Simulation summary

In experiments on BeTe (zinc blende, F-43m), the band gap is 2.8 eV (300 K, indirect, optical reflection). With MS1, we obtain for BeTe (No. 164) a calculated VBM–CBM gap of 2.20 eV.

Calculations on Ga5PAs4 (I-4m2) with PET-MAD-S 1.6 (machine-learned potential) yield a lowest zone-center optical phonon frequency (negative if imaginary) of 62.83 cm⁻¹.

Calculations on BaFe2C2 (No. 139) with HSE06 yield a C33 of 185.8 GPa, a C44 of 31.28 GPa, a ν_VRH of 0.252, a longitudinal wave speed cL in a polycrystal of 6.015 km/s, a S-wave velocity of the polycrystalline material of 3.465 km/s and a θD from the mean sound velocity of 479.4 K.

Calculations on HfPdNi2Ge2 (No. 99) ((001) biaxial strain, ε = +1%) with r²SCAN yield a calculated VBM–CBM gap of 0.00 eV.

Calculations on Ti2CrMn2Fe (C2/m) (on the lattice of Zr2CrMn2Fe) with EV93 (remark: doubtful) yield a DOS near EF (about ±0.2 eV) of 0.998 states/eV per atom, a spin polarization near the Fermi level of 10.38 % and a largest atomic spin magnetic moment of 2.767 Bohr magnetons.

With GAM, we obtain for HgBe4S5 (No. 119) a relative permittivity εr (electronic contribution, averaged over directions) of 5.656, a mean long-wavelength refractive index of 2.378 and a birefringence (ne − no) of 0.062.

With HSE06@PBE, we obtain for Tl2NaRhF6 (Fm-3m) a calculated minimum vertical band gap of 3.965 eV.

Calculations on Cs2SCl6 (No. 225) with SCAN yield a ΔHf of -1.23 eV atom⁻¹.